Computed values

compound, space group, system, method, remark, result
"amorphous multicomponent oxide with In, Ga and Zn cations in a mole ratio of 2:1:1", -, "O atom (bonded to 1 In and 2 Ga at 1.81 to 2.12 Å), pristine, quenched model 1", LAK on r2SCAN geometries, such values missed their lab check; a learned potential made the glass, NQCC C_Q for ¹⁷O 4.80 MHz
additional cobalt atom in the amorphous Si₂N₂O matrix, -, averaged over the lowest-energy site in each cell, PBEsol on r2SCAN geometries, not checked against measurements; a learned potential made the glass; the guest binds to a flaw of the glass in some cells, charge-state transition level (+1/+2) referenced to the VBM 0.06 eV
CH₃ adsorbed on a NiAl(110) surface terminated by aluminum and nickel and already carrying 2.4 cyclopentadienyl ligands per square nanometer, -, in-plane cell area 1.64 nm², optB88-vdW//rev-vdW-DF2, the same calculation in rev-vdW-DF2 missed its lab check on clean surfaces; the search may have missed a lower arrangement of the layer; the clean surface's cell may differ in width, adsorption energy difference from the bare surface (positive if weaker) 0.05 eV
180° domain wall of (110) orientation in Hf₀.₇₅Zr₀.₂₅O₂ in its polar orthorhombic Pca2_1 structure, -, "a twin that exchanges a and b, by the operation (b,a,-c), cations ordered with one Zr in each 12-atom cell", LDA on r2SCAN+rVV10 geometries, not checked against measurements, "DW energy 546.2 mJ/m²; areal energy barrier for the whole domain wall to move by one step, oxygen not leaving its cation tetrahedron 71.5 mJ/m²"
"breaking of the Si-O bond in a cluster model of SiO₂, SiF₃-OSiH₃, on reaction with F⁻ in the aqueous phase", -, "3 additional explicit water molecules, 1 M etchant, associative mechanism", ωB97M-V/SMD//B3LYP-D4, "this method missed its lab check; no saddle was found, so a constrained structure stands in for it", "E_el(TS1, Si-F formation) − E_el(separated reactants) -31.6 kJ/mol"
H at an interstitial site in amorphous InGaZnO₄ formed by cooling at 270 K/ps, -, averaged across sites, HISS, a learned potential made the glass; not checked against measurements; only 14 of 32 sites gave a value; in r2SCAN it would probably ionise first at some sites; a larger cell would probably lower r2SCAN's barrier at some sites, "minimum barrier for a single hop converting M–H to hydroxyl, q = -1 1.32 eV"
bare ruthenium(0001), -, "full inhibitor layer of HCOOH (bound by HCOOH → CHO2* + ½ H2), 1.57 nm² supercell, coverage of 7.6 molecules/nm²", r2SCAN+rVV10, this method missed its lab check on layers' densities and losses, mean per-molecule reaction energy (ΔE) -1.63 eV; ΔE_r of re-attaching the weakest-held molecule -1.35 eV
gas-phase dissociation HfI(NMe2)3 → Hf(NMe2)3 + I, -, -, r2SCAN-D4//ωB97X-D3(BJ), not checked against measurements, bond dissociation energy (BDE) at 0 K 4.24 eV
wurtzite AlN with 8.33% Ca and 8.33% Ti on the cation sublattice, -, "(0001) film, biaxial strain ε = +2%, one Al₄₀Ca₄Ti₄N₄₈ quasirandom cell, no domain walls", LDA, not checked against measurements, "piezoelectric constant e33 2.43 C m⁻²; piezoelectric constant e31 -0.55 C m⁻²; piezoelectric constant e15 -0.22 C m⁻²; piezoelectric stress constant e31,f of a clamped thin film -1.82 C m⁻²"
theta-CuGa2, P4/mmm, -, r2SCAN + Boltzmann transport, this method missed its lab check, "ρ_a(673 K), phonon-limited 15.1 μΩ-cm; phonon-limited electrical resistivity along c at 673 K 22.0 μΩ-cm; average electrical resistivity over crystal directions at 673 K, phonon scattering only 16.8 μΩ-cm"
single Ru impurity on a subsurface Ni site 1.7 Å deep in ferromagnetic Ni(100), -, -, rev-vdW-DF2, -, height of Ru relative to the top atomic plane of the clean surface -1.62 Å; off-site relaxation distance of ruthenium 0.07 Å; d_min(Ru–Ni) 2.45 Å; net Bader charge of Ru -0.02 e; change in the slab's magnetic moment -0.4 μB; max. host atom displacement 0.08 Å
"TiN (100), bare", -, "full inhibitor layer of 1,3-dimethylimidazol-2-ylidene (bound by IMe → C5H7N2* + ½ H2), 1.78 nm² supercell, coverage of 3.4 molecules/nm²", RPBE//r2SCAN+rVV10, r2SCAN+rVV10 missed its lab check on layers' densities and losses, mean per-molecule reaction energy (ΔE) 0.30 eV; ΔE_r of re-attaching the weakest-held molecule 1.20 eV
missing oxygen atom in amorphous In-Ga oxide with an In-to-Ga atomic ratio of 1:2, -, "model 2 (180 atoms/cell), Fermi level at E_C, reservoir ½O₂", HISS, a learned potential made the glass; not checked against measurements; corrected for the glass's own relaxation, "ΔE_f of the most stable configuration among the sites, q = +2 3.46 eV"
Si₄O₅N₂ glass, -, "reaction Si-N + H2O → Si-OH + H-N of one molecule with one Si-N bond, single representative site, d(Si–N) = 1.76 Å, attacked Si coordination: 3 O + 1 N, leaving N coordination: 3 Si, ∠Si–N–Si = 111° and 119° to the breaking bond", PBE0-D3(BJ) on r2SCAN+rVV10 geometries, the same calculation in r2SCAN+rVV10 missed its lab check on reaction energies; a learned potential made the glass, reaction energy relative to the gas-phase molecule and the pristine glass (negative = exothermic) 0.46 eV
"amorphous multicomponent oxide with In, Ga and Zn cations in a mole ratio of 2:1:2", -, "O atom (bonded to 1 In, 1 Ga and 2 Zn; 3.12 Å from the defect) at interstitial H (charge -1; as a hydroxyl; nearest metals Ga at 2.5 Å, Ga at 2.6 Å, Zn at 2.7 Å, Zn at 2.7 Å and Zn at 3.0 Å)", LAK on r2SCAN geometries, "such values missed their lab check; a learned potential made the glass; it may ionize in a larger cell; metals trap two of the electrons, and in HSE06 such forms are almost never as stable as charge +1; includes a lasting rearrangement of the glass", NQCC C_Q for ¹⁷O 1.52 MHz
C54-Si₂Ti, -, "Ag(Ti)-V(Ti) complex, in the most stable geometry along its diffusion pathway", r2SCAN, a rival form or path lies close; not checked against measurements, V_rel 0.8 Å3
aqueous conversion of [Zr(OH)₄(H₂O)₂] and H₂O₂ into [Zr(O₂)(OH)₂(H₂O)₂] with elimination of 2 H₂O, -, "ligand, in any protonation state: peroxide", r2SCAN-D4/SMD//B3LYP-D4 with 12 explicit outer waters, "not checked against measurements, and ωB97M-V/SMD's mean absolute error on binding constants is 1.8 log units", base-10 logarithm of the equilibrium constant at 25 °C 1.8
isolated system of one neutral germanium atom and one neutral ruthenium atom, -, "lowest state found, E(AB) − E(A) − E(B)", scalar-relativistic Hartree-Fock, not checked against measurements, interaction energy ΔE_int at 0.7 Å 641.0 eV; interaction energy ΔE_int at 0.8 Å 389.9 eV; interaction energy ΔE_int at 0.9 Å 246.3 eV; interaction energy ΔE_int at 1 Å 157.7 eV; interaction energy ΔE_int at 1.1 Å 101.8 eV; interaction energy ΔE_int at 1.2 Å 65.29 eV
amorphous HfO2 with 6.7 OH per nm², -, "reaction [C5H13O2Si]* + Ru(EtCp)2 → EtCp* + [C5H13O2Si]Ru(EtCp)* (Ru(EtCp)2 = bis(ethylcyclopentadienyl)ruthenium) at a full inhibitor layer of trimethoxy(propyl)silane (bound by Si(nPr)(OMe)3 + H* → SiC5H13O2* + CH4O; 2.5 per nm²), 1.19 nm² cell, gas at 10 Pa", transition-state theory on ωB97M-V//r2SCAN+rVV10, "not checked against measurements; from a constrained structure, not a true saddle; one patch of a glass that a learned potential made; the final products' energy is unknown; with estimated vibrations", "log10(r_net / s⁻¹) per site at 150 °C, competing reactions neglected -49.1; log10(r_net / s⁻¹) per site at 250 °C, competing reactions neglected -40.1; log10(r_net / s⁻¹) per site at 350 °C, competing reactions neglected -34.0"
amorphous In-Ga-Zn oxide (In:Ga:Zn = 1:3:2), -, "Zn atom (bonded to 5 O and 1 H; to 6 O without the defect; 2.04 Å from the defect) at an O vacancy holding two H (charge 0; as two H on metals; the missing O was bonded to 1 Ga and 3 Zn; nearest metals Ga at 1.8 Å, Zn at 2.0 Å, Zn at 2.2 Å, Zn at 2.2 Å and Ga at 3.0 Å)", r2SCAN, such values missed their lab check; a learned potential made the glass, QCC C_Q for Zn-67 11.8 MHz; EFG asymmetry parameter η 0.44
amorphous In-Ga-Zn oxide (In:Ga:Zn = 1:2:1), -, "O atom (bonded to 1 In, 1 Ga and 2 Zn; 3.14 Å from the defect) at an O vacancy holding one H (charge -1; as H on metal; the missing O was bonded to 1 In, 2 Ga and 1 Zn; nearest metals Zn at 1.8 Å, In at 2.2 Å, Ga at 2.4 Å, Ga at 3.1 Å and Zn at 3.4 Å)", HSE06 on r2SCAN geometries, "such values missed their lab check; a learned potential made the glass; it may ionize in a larger cell; metals trap two of the electrons, and in HSE06 such forms are almost never as stable as charge +1", NQCC C_Q for ¹⁷O 2.65 MHz
single Co atom adsorbed on clean TaC(100), -, without surface reaction, RPBE, the same calculation in r2SCAN+rVV10 missed its lab check, adsorption energy relative to the isolated gas-phase atom (positive = exothermic) 2.66 eV
F-terminated α-Al₂O₃(0001) with a bridging F coverage of 15.3 nm⁻², -, "surface Al atom (bonded to 2 F and 3 O, and to O of the adsorbate; 0.8 Å below the adsorbate-free surface's top heavy atom; one of 2 alike) beside reacted atomic O (turned into FO (with F from the slab, on Al)), surface coverage 0.73 nm⁻²", PBEsol ΔSCF on r2SCAN+rVV10 geometries, "its lab check passed, but had no case like this; other products may be lower", ΔBE(Al 2p3/2) vs. the substrate peak 0.17 eV
unmodified Cu₂O (111) surface, -, "ordered monolayer of the carboxylic acid C12H22O2 (R-COOH → RCOO* + H*, R = undec-10-enyl, H* on a surface anion)", optB88-vdW on rev-vdW-DF2 geometries, "this kind of calculation missed its lab check; a non-stoichiometric surface may be more stable; at one density or more, not every molecule is bonded to the surface; at one density or more, protons moved, so the layer isn't quite the equation's product; at one density or more, includes a rearrangement of the surface", packing density with the lower energy per molecule (3.23 vs. 4.84) 3.23 molecules/nm²